Calculated properties

Crystal; Space group; System; Functional; Remark; Result
isolated V⁰–Co⁰ atom pair; -; lowest electronic state found, classical scattering by the repulsive part of the potential, by centre-of-mass energy; scalar-relativistic MP2; "not checked against measurements; less sure, as one determinant describes the pair poorly; far from CCSD(T), as second order isn't enough"; "momentum-transfer cross section (at 100 eV) 2.83 Å²; momentum-transfer cross section (at 300 eV) 1.81 Å²; momentum-transfer cross section (at 1000 eV) 1.00 Å²; momentum-transfer cross section (at 3000 eV) 0.521 Å²"
LuNiGe3; Cmmm; r2SCAN structure, axes c < a < b; HSE06 + Boltzmann transport with a constant relaxation time; "the same calculation in r2SCAN missed its lab check on Hall coefficients for a constant mean free path; a component's sign depends on the scattering that is assumed; so anisotropic that a polycrystal's value can lie far from the mean"; "ordinary weak-field Hall coefficient at 295 K (negative if electron-like) (field along a) 1.68 ×10⁻¹⁰ m³/C; ordinary weak-field Hall coefficient at 295 K (negative if electron-like) (field along b) 2.40 ×10⁻¹⁰ m³/C; ordinary weak-field Hall coefficient at 295 K (negative if electron-like) (field along c) 1.13 ×10⁻¹⁰ m³/C; ordinary weak-field Hall coefficient at 295 K (negative if electron-like) (averaged over directions) 1.74 ×10⁻¹⁰ m³/C"
NO adsorbed on CH3-terminated Si(111), with one CH3 on each top Si atom; -; coverage 0.87 per nm², intact; r²SCAN+rVV10; "the gap nearly closes, so it's sensitive to the cell and method; at best metastable, as a reacted form is lower in r2SCAN+rVV10"; "deformation energy of the surface 0.00 eV; deformation energy of the adsorbate 0.00 eV; interaction energy of the deformed adsorbate and surface -0.11 eV; nonlocal dispersion term of the adsorption energy -0.07 eV; zero-point energy change on adsorption 0.01 eV; highest harmonic wavenumber of the adsorbate 1922 cm-1"
SiMe2(NMe2)2 adsorbed on bare rutile TiO2(110); -; coverage 0.87 per nm², intact; r²SCAN+rVV10; -; "net Bader charge on the adsorbate 0.18 e; vacuum level shift on adsorption -1.35 eV"
interstitial H in amorphous InGaZnO4 of low density (4.75 g/cm³); -; 168-atom sample no. 6; HSE06 (relaxed in HSE06); "a learned potential made the glass; not checked against measurements; the RPA puts such levels lower in energy"; "transition level below conduction band (+1/-1, between each charge's most stable site, counting only the hydride at -1) -0.48 eV; transition level below conduction band (+1/-1, between each charge's most stable site) -0.11 eV"
gaseous GeCl(NEtMe); -; name: chloro(ethylmethylamido)germanium; ωB97M-V//ωB97X-D3(BJ); not checked against measurements; adiabatic electron affinity 0.53 eV
amorphous SiOCN with 11% H (modelled as Si40O40N18C10H14); -; one HCl molecule, at one cell's lowest site, centred 2.79 Å from the nearest atom of the undisturbed glass, closest contact H to O 1.88 Å; r²SCAN on r²SCAN+rVV10 geometries; "not checked against measurements; the glass is a bond-switching model; for the intact gas, which may also react with the glass"; solution energy (from the free gas, negative if bound) -0.29 eV
gas-phase reaction Hf(CH3O)(MeCp)2(CH3) + cyclo[NHSiH2NHSiH2] → Hf(cyclo[NSiH2NHSiH2])(CH3O)(MeCp)(CH3) + MeCpH; -; "second reactant: a molecular model of a silazane ring of two Si; surface modeled: silicon nitride; MeCpH: 1-methylcyclopentadiene"; transition-state theory with Eckart tunneling on PW6B95-D3(BJ)//ωB97X-D3(BJ); "not checked against measurements; a structure keeps a stray imaginary mode"; "log10 of the rate constant in cm³ molecule⁻¹ s⁻¹ (100 °C, high-pressure limit) -30.7; log10 of the rate constant in cm³ molecule⁻¹ s⁻¹ (200 °C, high-pressure limit) -27.6; log10 of the rate constant in cm³ molecule⁻¹ s⁻¹ (300 °C, high-pressure limit) -25.5; log10 of the rate constant in cm³ molecule⁻¹ s⁻¹ (400 °C, high-pressure limit) -24.0"
TiN(111) with a complete O monolayer at the would-be N positions and 1/3 ML of H bound to O; -; "C atom (in C4H12N, which has no bond to the surface; bonded to 2 H and 2 C; one of 2 alike) of reacted BuNH2 (turned into C4H12N (with H from the slab, with no bond to the surface)), coverage 1.08 per nm²"; r²SCAN on r²SCAN+rVV10 geometries; "an idealized termination; other products may be lower"; "Bader charge of C (ground state) 0.10 e; range of the initial-state C 1s shifts over the like atoms (highest less lowest) 0.20 eV"
gas-phase reaction Nb(nPr)Cl4 → NbCl4 + nPr; -; -; ωB97M(2)//PBE0-D3(BJ); not checked against measurements; bond dissociation enthalpy at 298 K 164.5 kJ/mol
amorphous indium gallium zinc oxide with an atomic ratio of In:Ga:Zn = 10:1:1; -; "O atom (bonded to 2 In and 1 Ga; to 3 In and 1 Ga without the defect; 3.80 Å from the defect) at interstitial H (charge -1; as a hydroxyl; nearest metals Zn at 2.3 Å, Ga at 2.4 Å, In at 2.6 Å, In at 2.6 Å and In at 2.9 Å)"; r²SCAN; "such values missed their lab check; a learned potential made the glass; it may ionize in a larger cell; metals trap two of the electrons, and in HSE06 such forms are almost never as stable as charge +1; includes a lasting rearrangement of the glass"; "quadrupole coupling C_Q of ¹⁷O 5.79 MHz; field-gradient asymmetry η 0.38"
gaseous GaMe2Et; -; name: ethyldimethylgallium; ωB97M-V//ωB97X-D3(BJ); -; "C 2p share of the orbital emptied by vertical ionization 71 %; H 1s share of the orbital emptied by vertical ionization 12 %; Ga 4p share of the orbital emptied by vertical ionization 10 %; root-mean-square radius of the orbital emptied by vertical ionization 2.0 Å"